First-principles data

bare Cu(111) slab, one impact of a neutral 25 eV H atom, incident along the normal, on a line that passes 0.71 Å from Cu at the top and 1.90 Å from Cu at the top, slab at 0 K | r2SCAN molecular dynamics (remark: the total energy wasn't well conserved; one trajectory, not a mean; leaves out the loss to the electrons, which may be larger) | highest single-atom copper recoil energy in the target 0.41 eV